| Compound | Symmetry | Case | Functional | Remark | Result |
|---|---|---|---|---|---|
| bare GaN(10-10) | - | surface Ga atom (bonded to 3 N, and to C of the adsorbate; 0.2 Å above the adsorbate-free surface's top heavy atom) beside reacted SiMe3(NMe2) (split into C4H12NSi (on Ga and N) and CH3 (on Ga)), coverage 1.01 per nm² | r²SCAN ΔSCF on r²SCAN+rVV10 geometries | its lab check passed, but had no case like this; its calibration, in a metal, may not carry over; other products may be lower | Ga 2p3/2 binding energy (referenced to the vacuum level of the adsorbate-free surface, calibrated to one measured line) 1121.95 eV |
| a-InGaZnO₄ | - | In atom (neighbours O at 2.09, 2.11, 2.17, 2.19 and 2.24 Å; nearest metal Ga at 2.93 Å; 2.75 Å from the defect) at interstitial H (charge 0; as H on metal; nearest metals Zn at 1.7 Å, Ga at 2.4 Å, In at 2.7 Å, Zn at 2.8 Å and Ga at 2.9 Å) | LAK on r²SCAN geometries | a learned potential made the glass; the structure isn't a minimum in HSE06; the isotropic part lacks core polarization; this form is never the stable one in HSE06 | a_iso(¹¹⁵In) -54.9 MHz; ¹¹⁵In hyperfine interaction along the principal axis of weakest coupling -53.0 MHz; principal value of A(¹¹⁵In) with the second-largest magnitude -54.0 MHz; principal hyperfine parameter A_ii of ¹¹⁵In (largest in magnitude) -57.7 MHz |
| ZrO₂ with the monoclinic P21/c structure and 6.25% cationic substitution by Ge | - | coherent with the (111) plane of the polar phase at 0% biaxial strain, in its own most stable orientation, one SQS supercell (Zr₃₀Ge₂O₆₄) | LDA | not checked against measurements; the monoclinic phase is strongly distorted | ΔE relative to the polar Pca2_1 film 29.9 meV per formula unit |
| gas-phase dissociative electron attachment e⁻ + CoMe(CO)2 → Co(CO)2 + CH3⁻ | - | - | ωB97M-V//ωB97X-D3(BJ) | not checked against measurements; the double hybrid and the other functionals disagree | thermodynamic threshold (T = 0 K) 1.91 eV |
| hydroxylated α-cristobalite SiO₂(101) (single silanols, 4.9 OH/nm²) | - | band of the O-H stretch of hydrogen-bonded OH bonded to Hf and Si (one mode per cell) at the reacting site after the step O-H* + HfCl4 → O-HfCl3* + HCl, computational cell 1.6 nm² in area | PBEsol | not checked against measurements; the product may have lower forms | surface-normal component of the infrared intensity per cell 1.7 km/mol |
| amorphous Al2O3 with 7.2 F per nm² | - | F atom (bonded to Si, and to Al of the surface; F-Si 1.73 Å, F-surface Al 1.98 Å) of intact adsorbed SiF4, coverage 0.90 per nm² | HSE06 ΔSCF on r²SCAN+rVV10 geometries | its lab check passed, but had no case like this; one small patch, and a learned potential made the glass; the surface is metastable, as it has a lower form; at best metastable, as a reacted form is lower; a bond of the surface opens | F 1s binding energy (referenced to the vacuum level of the adsorbate-free surface, calibrated to one measured line) 693.36 eV |
| SiC (4H polytype, (0001) surface, each top Si singly H-terminated) | - | etch step (*C)3SiH + OH(g) → (*C)3Si• + H2O(g) (OH• taking H), simulation box with 0.98 nm² in-plane area | HSE06-D3(BJ)//r²SCAN+rVV10 with a ωB97M-V cluster correction | not checked against measurements; on the hexagonally stacked one of this polytype's two terraces | net energy change from isolated reactants to isolated products -1.14 eV; E(adsorbed products) − E(separated reactants) -1.26 eV; desorption energy of the gas-phase product 0.12 eV |
| gaseous SiBrI2 | - | name: bromodiiodosilyl radical | binary-encounter-Bethe (BEB) theory on Hartree-Fock orbitals with an ωB97M-V threshold | not checked against measurements | total electron ionization cross section at 70 eV 16.8 Å²; total electron ionization cross section at 100 eV 15.4 Å²; total electron ionization cross section at 200 eV 11.2 Å²; total electron ionization cross section at 500 eV 6.12 Å²; total electron ionization cross section at 1000 eV 3.61 Å² |
| periodic bulk crystal of InF₃ | R-3c | etch reaction InF3(s) + 2 H(Me2amd)(g) → InF(Me2amd)2(g) + 2 HF(g) (Me2amd = N,N'-dimethylacetamidinate) | ωB97M-V//r²SCAN+rVV10 | only r2SCAN+rVV10 has a lab check's verdict | overall reaction energy per removed atom 2.68 eV |
| free-standing monolayer 1T-ZrS2 with two S vacancies, one in each face and as close as they can be | - | in a periodic sheet of 46 atoms | HSE06+rVV10 on r²SCAN+rVV10 geometries | the spin state depends on the k-mesh | vacuum-referenced HOMO energy -5.25 eV; lowest unoccupied eigenvalue aligned to the vacuum level -4.98 eV |
| an O vacancy in amorphous In-Ga oxide (In:Ga = 1:1) | - | mean over 3 sites with 3 Ga around the O site, Fermi level at the conduction band minimum, against ½O2 | HSE06 | a learned potential made the glass; not checked against measurements; some of its traps are shallow in r2SCAN, and may ionise in a larger cell | formation energy of the defect in the 0 charge state 3.76 eV |
| surface reaction MoF₂_ads → MoF_ads + F_ads on Mo(110) with 6.2 × 10¹⁴ cm⁻² of preadsorbed I | - | slab area 1.12 × 10⁻¹⁴ cm² per cell | optB88-vdW//rev-vdW-DF2 | the same calculation in rev-vdW-DF2 missed its lab check on clean surfaces' barriers; the saddle has no imaginary mode on a rigid slab | barrier height from the adsorbed reactant to the transition state 0.49 eV; E_TS − E(separately adsorbed products) 0.66 eV; TS energy shift, covered minus clean surface, gas-referenced 0.91 eV |
| dissociative attachment process e + ReOF → F + ReO⁻ in the gas phase | - | - | B2GP-PLYP-D3(BJ)//ωB97X-D3(BJ) | not checked against measurements | thermodynamic threshold (T = 0 K) 4.41 eV |
| gaseous PMe2(SMe) | - | name: (methanethiolato)dimethylphosphine | ωB97M-V without VV10//ωB97X-D3(BJ) | not checked against measurements | mean static electronic polarisability 13.4 Å³ |
| bixbyite Dy₂O₃ | - | Alᵢ, μ_i = μ_i(pure element) for every species | rev-vdW-DF2 with HSE06 band edges | a lower state may be missing; an unsure finite-size correction; the guest's 4f shell is frozen; not checked against measurements | formation energy ΔE_f with the Fermi level at the center of the bandgap -0.30 eV; lowest-formation-energy charge state at midgap 3 e |
| Li1 Pt1 | P6̄m2 | - | r2SCAN | not checked against measurements | λ_e-ph 0.210; transport e-ph coupling strength in the a direction, λ_tr,a 0.210; λ_tr,c 0.125; logarithmic average phonon frequency ω_log 15.4 meV |